Calculated properties

At the DFT-r2SCAN level, InGa5NPBi4 [Pmm2] shows a ΔE_f of -0.04 eV/atom.

According to PET-MAD-S 1.6 (machine-learned potential), SrLaAu2P2 [P-3m1] (remark: without LO-TO splitting) has a highest-frequency Γ mode without LO–TO splitting of 204 1/cm.

According to DFT-HSE06, TiIrGe [P-6m2] (uniaxial strain ∥ [0001]: +1.5%) has a mean atomic volume of 14.9 Å3/atom.

According to WC, NbPt2 [Immm] (under biaxial strain of +1.6% in the (001) plane, other dimensions fixed) has a calculated VBM–CBM gap of 0.00 eV.

At the PET-OMat-S (machine-learned potential) level, Hf3Si2 [P4/mbm] (under biaxial strain of +1% in the (001) plane, other dimensions fixed) shows a lowest optical phonon frequency at Γ (imaginary shown as negative) of 96.79 1/cm.

According to DFT-r2SCAN, Ba4ZrSnO8 [Cmmm] has an orientation-averaged phonon thermal conductivity at room temperature of 4.573 W/(m K) and an average κ_L at room temperature (isotopically pure) of 4.592 W/(m K).

At the DFT-PBEsol level, CaMgZn2In [I-4m2] shows a density of states N(E) averaged over approximately E_F ± 0.2 eV of 0.483 states/eV per atom.

According to PBEsol+SOC, CrNb2CN2 [Immm] has a magnetization M of 0.00 μB/atom.

According to DFT (LDA), SnGeO2 [P4mm] ((001) in-plane biaxial strain of -3%) has an energy relative to the unstrained structure of 20.01 meV per atom and an avg. in-plane stress (+ = tension) of -7.543 GPa.

According to DFT-PBEsol, Ba2CaTaO6 [C2/m] (remark: without LO-TO splitting) has a highest-frequency Γ mode without LO–TO splitting of 755 1/cm.

At the DFT-HSE06 level, ScLaPt2Al2 [P-3m1] shows a mean atomic volume of 20.1 Å3/atom.

According to rVV10, Sc2Zr2BiSb [I4mm] (keeping the Sc2Ti2BiSb lattice) has a density of states N(E) averaged over approximately E_F ± 0.2 eV of 0.881 states/eV per atom.

At the RPA@r2SCAN level, RuRh3 [Pm-3m] shows a ΔE_f of 0.03 eV/atom.

According to MACE-MPA-0 (machine-learned potential), TaRhIrAl [Pmmm] has a bulk modulus K of 265 GPa.

According to DFT-r2SCAN, Ti2Rh2BiAs [P-4m2] has a m_e* of 0.72 m_0.

At the DFT-HSE06 level, MnSb2 [I4/mcm] shows a bulk modulus K of 61 GPa.